Simulation summary

C8H12 [C2/c], at 4 GPa | rVV10 | theoretical min. direct gap 5.806 eV
orthorhombic YBa4SbS8 [#65] | SCAN (remark: doubtful: it includes the strain energy of another functional's geometry) | E_f -1.84 eV per atom
orthorhombic AlPtCoTi [#51], -0.75% uniaxial strain along [010] | DFT-PBEsol | cell volume per atom 13.5 Å³/atom
tetragonal Ru4MoTi5 [#123] | BEEF-vdW | density of states within about 0.2 eV of the Fermi energy 0.569 states/eV per atom
trigonal Sn2NiPd2Au [#156] | DFT-PBEsol | density of states within about 0.2 eV of the Fermi energy 0.382 states/eV per atom
rhombohedral Pt3PdV6Ta6 [#146] | DFT-r2SCAN | cell volume per atom 15.6 Å³/atom
trigonal Al6Te2Se3S [#156] | PBEsol+D3 | electron effective mass 0.45 mₑ
monoclinic P3Te2S2 [#12] | DFT-PBEsol | theoretical electronic band gap 0.00 eV
Li2AlH5 [P4/mmm] | DFT-PBEsol (remark: doubtful: the cell is unstable against strain in DFT) | elastic stiffness c11 67.83 GPa | elastic stiffness c12 -2.57 GPa | elastic stiffness c13 5.51 GPa | elastic stiffness c33 114.1 GPa | elastic stiffness c44 -61.58 GPa
tetragonal ordered Ga0.5Al0.5As [#115], +3.6% shear strain between [100] and [001] | DFT-PBEsol (remark: doubtful) | static k value 13.5
trigonal Pb2Hg2SSe3 [#156] | M05-2X | theoretical electronic band gap 3.19 eV
monoclinic PdSeBr [#12] | r2SCAN+rVV10 | cell volume per atom 24.2 Å³/atom